Calculated properties

| Formula | Symmetry | Functional | Result |
|---|---|---|---|
| Fr2HgCl4 | I4/mmm | r2SCAN+rVV10 | band-gap shift per unit pressure -184 meV/GPa; calculated hydrostatic deformation potential of the gap (dE_g/dlnV) 3.74 eV; calculated V(∂Eg^dir/∂V) 0.41 eV; hydrostatic bulk modulus 20.3 GPa |
| Tl3VF6 | R-3m | r2SCAN+U | band-gap shift per unit pressure -8.6 meV/GPa; calculated hydrostatic deformation potential of the gap (dE_g/dlnV) 0.24 eV; calculated V(∂Eg^dir/∂V) 0.10 eV; d ln μ/d ln V of the magnetic moment μ 0.01; hydrostatic bulk modulus 28.1 GPa |
| C11H11ClN2O2S | P-1 | r2SCAN+rVV10 | band-gap shift per unit pressure -134 meV/GPa; calculated hydrostatic deformation potential of the gap (dE_g/dlnV) 1.51 eV; calculated V(∂Eg^dir/∂V) 1.35 eV; hydrostatic bulk modulus 11.2 GPa |
| gallium selenite | P6_3/m | r²SCAN | band-gap shift per unit pressure 170 meV/GPa; calculated hydrostatic deformation potential of the gap (dE_g/dlnV) -8.36 eV; calculated V(∂Eg^dir/∂V) -8.60 eV; hydrostatic bulk modulus 49.3 GPa |
| SrCaGeS4 | P2_1/m | r²SCAN | band-gap shift per unit pressure -6.6 meV/GPa; calculated hydrostatic deformation potential of the gap (dE_g/dlnV) 0.25 eV; calculated V(∂Eg^dir/∂V) -0.92 eV; hydrostatic bulk modulus 38.2 GPa |
| NiIrF6 | R-3 | r2SCAN+U | band-gap shift per unit pressure -9.3 meV/GPa; calculated hydrostatic deformation potential of the gap (dE_g/dlnV) 0.39 eV; calculated V(∂Eg^dir/∂V) 0.32 eV; d ln μ/d ln V of the magnetic moment μ 0.00; hydrostatic bulk modulus 42.1 GPa |
| AgNiAlF6 | P-31c | r2SCAN+U | band-gap shift per unit pressure -37.7 meV/GPa; calculated hydrostatic deformation potential of the gap (dE_g/dlnV) 2.10 eV; calculated V(∂Eg^dir/∂V) 2.10 eV; d ln μ/d ln V of the magnetic moment μ 0.00; hydrostatic bulk modulus 55.6 GPa |
| ZnV2O4 | P1 | r2SCAN+U | band-gap shift per unit pressure -11.0 meV/GPa; calculated hydrostatic deformation potential of the gap (dE_g/dlnV) 2.07 eV; calculated V(∂Eg^dir/∂V) 1.85 eV; d ln μ/d ln V of the magnetic moment μ 0.25; hydrostatic bulk modulus 189 GPa |
| Sr2SnIrO6 | P21/c | r²SCAN | band-gap shift per unit pressure -5.0 meV/GPa; calculated hydrostatic deformation potential of the gap (dE_g/dlnV) 0.87 eV; calculated V(∂Eg^dir/∂V) 0.74 eV; d ln μ/d ln V of the magnetic moment μ 0.47; hydrostatic bulk modulus 173 GPa |
| Sr2YGaTe5 | Cmc2_1 | r2SCAN+rVV10 | band-gap shift per unit pressure -28.9 meV/GPa; calculated hydrostatic deformation potential of the gap (dE_g/dlnV) 1.01 eV; calculated V(∂Eg^dir/∂V) 1.01 eV; hydrostatic bulk modulus 35.0 GPa |
| CuTaO3 | C2/m | r²SCAN | band-gap shift per unit pressure 20.9 meV/GPa; calculated hydrostatic deformation potential of the gap (dE_g/dlnV) -0.92 eV; calculated V(∂Eg^dir/∂V) -0.70 eV; hydrostatic bulk modulus 43.9 GPa |
| CuNiF4 | Cmmm | r2SCAN+U | band-gap shift per unit pressure -1.0 meV/GPa; calculated hydrostatic deformation potential of the gap (dE_g/dlnV) 0.12 eV; calculated V(∂Eg^dir/∂V) 0.11 eV; d ln μ/d ln V of the magnetic moment μ 0.06; hydrostatic bulk modulus 127 GPa |